Calculated properties

With HSE06, we obtain for Sb on Sn's site next to Zn on Sn's site in rutile SnO2 [P42/mnm] (charge +1, spin 1, about C1 symmetry, nucleus: Sn with 6 O at 2.02 to 2.17 Å, 4.92 Å from the atom with the most spin) (remark: the isotropic part lacks core polarization) a principal ¹¹⁹Sn hyperfine coupling constant of smallest magnitude of 71.7 MHz, a ¹¹⁹Sn hyperfine A-tensor eigenvalue with the second-largest absolute value of 74.5 MHz and an A(¹¹⁹Sn) principal value (largest in magnitude) of 82.6 MHz.